Simulation summary

compound	case	theory	remark	(+2/+1) charge transition level above the VBM of 4H-SiC [eV]
a C vacancy with added 4 H near the interface of SiO2 on the polar faces of 4H-SiC	3.8 Å into the 4H-SiC from interface 1, the Si face, (0001), of 4H-SiC against SiO2	TASK	one site in one model; a metastable level in HSE06; the same calculation in HSE06 missed its lab check	1.22